Calculated properties

## calcium platinum palladium phosphide Ca2Pt2Pd2P3 (I-4m2)
PET-MAD-S 1.6 (machine-learned potential) results
remark: without LO-TO splitting
top optical phonon: 387 cm-1

## Sr4Ni3As (Pmm2)
PBEsol results
remark: without LO-TO splitting
top optical phonon: 273 cm-1

## MoRuS4Cl (P4/nmm)
rVV10 results
remark: without LO-TO splitting
top optical phonon: 487 cm-1

## Si3TeO8 (C2)
MACE-MPA-0 (machine-learned potential) results
remark: without LO-TO splitting
top optical phonon: 1124 cm-1